Computed values

Crystal, System, Functional, Remark, d_avg of the bonds involved in the stretching mode [Å]
"dimerized Si(100) slab (2×1 reconstruction, one terminal H per dimer atom)", "band of the antisymmetric Al-C stretch of CH3 bonded to Al (mixed with the rock of CH3 bonded to Al; one mode per cell) at the reacting site after the step Si-H* + AlMe3 → Si-AlMe2* + CH4, 1.2 nm² surface cell", rev-vdW-DF2, the product may have lower forms, 1.964
α-cristobalite SiO2(101) slab bearing 4.9 NH2 per square nanometer of surface, "band of the symmetric N-H stretch of weakly hydrogen-bonded NH2 bonded to Si (the lower in wavenumber of 2 such; 4 modes per cell), 1.6 nm² surface cell", rev-vdW-DF2, one of several forms of this termination, 1.028